| compound | space group | system | lab value | method | remark | result |
|---|---|---|---|---|---|---|
| SnGaAl$_3$Sb$_2$Te | Cm | - | - | DFT-HSE06 | - | Ga$_4$SnSb$_2$Te–Al$_4$SnSb$_2$Te mixing energy (I$\bar{4}$2m endmembers as reference) 0.449 meV per atom |
| In$_5$AlP$_4$Bi$_2$ | P3m1 | - | - | r2SCAN+D4 | - | electronic DOS in a window of about ±0.4 eV centered on the Fermi energy 0.142 states/eV per atom |
| In$_2$PtIrMg$_4$ | P$\bar{6}$m2 | - | - | rev-vdW-DF2 | - | electronic DOS in a window of about ±0.2 eV centered on the Fermi energy 0.515 states/eV per atom |
| TlZnCsF$_4$ | I4mm | - | - | GW (G₀W₀@PBEsol) | - | calculated lowest direct band-gap energy E$_{dir}$ 6.842 eV |
| PbIn$_2$I$_6$ | R3 | - | - | r2SCAN+rVV10 | - | conduction-band effective mass 0.86 m_0 |
| Zn$_2$CuLaGe | Fmm2 | - | - | DFT-HSE06 | - | volume per atom 19.2 Å3/atom |
| PtCaGeSi$_2$ | I4mm | - | - | DFT-PBEsol | - | formation enthalpy -0.68 eV per atom |
| Al$_2$YSc$_2$N$_5$ | R$\bar{3}$m | - | - | PET-MAD-S 1.6 (machine-learned potential) | - | C44 136.0 GPa; polycrystalline Poisson's ratio ν (Hill average) 0.220; polycrystalline P-wave velocity 9.104 km s⁻¹; transverse acoustic velocity v$_T$ in polycrystalline form 5.456 km s⁻¹; θ$_D$ from the mean sound velocity 815.6 K |
| Mo$_2$P$_3$ | P$\bar{6}$m2 | +0.75% biaxial strain in the (0001) plane | - | PET-MAD-S 1.6 (machine-learned potential) | - | volume per atom 15.6 Å3/atom |
| GaIn$_3$PAs$_3$ | R3m | - | - | GFN1-xTB (tight binding) | - | volume per atom 26.2 Å3/atom |
| GaInSc$_3$N$_5$ | Imm2 | - | - | PET-OMAD-S (machine-learned potential) | - | formation enthalpy -1.22 eV per atom |
| RuBa$_2$H$_6$ | Fm$\bar{3}$m | - | - | DFT-PBEsol | - | C44 17.18 GPa; polycrystalline Poisson's ratio ν (Hill average) 0.297; polycrystalline P-wave velocity 3.797 km s⁻¹; transverse acoustic velocity v$_T$ in polycrystalline form 2.039 km s⁻¹; θ$_D$ from the mean sound velocity 282.3 K |
| In$_3$Ti$_4$ | P6/mmm | - | - | WC | - | formation enthalpy -0.03 eV per atom |
| BiLaO$_2$Se | I4mm | - | - | DFT-PBEsol | - | volume per atom 18.9 Å3/atom |
| GaN | - | +3% biaxial strain in the (11-20) plane, other dimensions held | unstrained GaN (hexagonal, P63mc): static permittivity 9 (298 K) | DFT-PBEsol | - | static dielectric constant κ 11.6 |
| Zn3S2Te | P3m1 | - | - | DFT-PBEsol | - | C33 125.1 GPa; C44 24.60 GPa; polycrystalline Poisson's ratio ν (Hill average) 0.306; polycrystalline P-wave velocity 4.641 km s⁻¹; transverse acoustic velocity v$_T$ in polycrystalline form 2.455 km s⁻¹; θ$_D$ from the mean sound velocity 291.9 K |
| Ga2Al2N3As | Pmm2 | - | - | r2SCAN+SOC | - | electronic DOS in a window of about ±0.2 eV centered on the Fermi energy 0.080 states/eV per atom |
| HfZrO4 | P21/m | - | - | DFT (LDA) | - | volume per atom 11.2 Å3/atom |
| Al$_3$Cu$_2$Mo$_3$ | P3m1 | - | - | DFT-PBEsol | - | C33 291.4 GPa; C44 58.33 GPa; polycrystalline Poisson's ratio ν (Hill average) 0.336; polycrystalline P-wave velocity 5.746 km s⁻¹; transverse acoustic velocity v$_T$ in polycrystalline form 2.855 km s⁻¹; θ$_D$ from the mean sound velocity 385.6 K |
| PdRh$_2$Ti$_3$ | P4/mmm | - | - | vdW-DF-cx | - | electronic DOS in a window of about ±0.2 eV centered on the Fermi energy 1.248 states/eV per atom; spin polarisation near the Fermi level 4.21 %; largest on-site spin moment 0.283 Bohr magnetons |
| Cd$_2$Ag$_2$Cs$_2$Te$_3$Se | C2 | - | - | DFT-r2SCAN | - | mass density 5.844 g/cm³; average nearest-neighbor distance ⟨d$_{NN}$⟩ 3.024 Å; a 6.480 Å; length of lattice vector b 15.79 Å; c-axis lattice parameter 6.487 Å; β angle of the conventional unit cell 90.48 degrees |
| Al$_4$InN$_5$ | I$\bar{4}$m2 | - | - | DFT-PBEsol | doubtful | hole conductivity effective mass (directional harmonic mean) 0.725 m_0 |
| InSc$_5$Hf$_3$ | Imm2 | - | - | MACE-MPA-0 (machine-learned potential) | - | bulk elastic modulus 68 GPa |
| AlIn$_4$P$_4$As | Imm2 | - | - | PET-OMAD-S (machine-learned potential) | - | formation enthalpy -0.25 eV per atom |
| Cd3Al3Bi3SeS2 | Cm | - | - | DFT-r2SCAN | - | lowest zone-center optical phonon frequency (negative if imaginary) 39.36 1/cm |
| SnMgPb$_2$Se$_4$ | P2/m | +0.75% uniaxial strain along [010] | - | DFT-r2SCAN | - | strain energy E$_s$ 0.295 meV per atom; σ (uniaxial, tension positive) 0.474 GPa |
| AlNiTi$_4$ | I422 | - | - | DFT-r2SCAN | - | mass density 4.838 g/cm³; average nearest-neighbor distance ⟨d$_{NN}$⟩ 2.583 Å; a 6.290 Å; c-axis lattice parameter 4.810 Å; Ti-site bond length averaged over the 15 nearest neighbours 3.009 Å |
| WCu3 | Pmm2 | - | - | r2SCAN+D3(BJ)-ATM | - | volume per atom 12.7 Å3/atom |
| AgTi$_3$ | Pm$\bar{3}$n | -1% biaxial strain in the (001) plane | - | WC | - | electronic DOS in a window of about ±0.2 eV centered on the Fermi energy 1.233 states/eV per atom |
| ZnYLaCa | I4/mmm | - | - | PET-OMat-S (machine-learned potential) | - | G$_{VRH}$ 16.35 GPa; modulus of elasticity (Hill average) 41.30 GPa; C11 58.55 GPa; C12 15.12 GPa; C13 21.09 GPa; C33 34.91 GPa |
| ReNa$_3$O$_4$ | I$\bar{4}$2m | - | - | DFT-r2SCAN | - | lowest zone-center optical phonon frequency (negative if imaginary) 110.9 1/cm; average electronic part of the relative permittivity 3.157; static refractive index n(0) averaged over directions 1.777 |
| RhAg$_2$RbF$_6$ | R$\bar{3}$ | +1.6% biaxial strain in the (11-20) plane | - | DFT-r2SCAN | - | volume per atom 16.7 Å3/atom |